First-principles data

scalar-relativistic r2SCAN predicts that a single gas-phase pair of neutral Co and Pd atoms (sign convention: + for a positive Pd end, state: lowest found) has an electric dipole moment μ(r = 1.3 Å) of -0.07 D, an electric dipole moment μ(r = 1.4 Å) of -0.29 D, an electric dipole moment μ(r = 1.5 Å) of -0.19 D, an electric dipole moment μ(r = 1.6 Å) of 0.00 D, an electric dipole moment μ(r = 1.8 Å) of 0.10 D and an electric dipole moment μ(r = 2 Å) of -0.01 D.

rev-vdW-DF2 predicts that a CH2C surface species on NiSi(010) with Ni and Si in the outermost layer (axis lengths b < a < c) (remark: this method missed its lab check) has a formation energy referenced to gas-phase CH4 and H2 of 1.72 eV.